{"formula": "IrMnNbRu", "sg": "F-43m", "case": "(110) surface, 8.7 Å thin film", "xc": "DFT (PBEsol)", "density of states within about 0.2 eV of the Fermi level [states/eV per atom]": 0.755, "spin polarisation near the Fermi level [%]": 23.94, "largest spin moment on one atom [μB]": 3.773}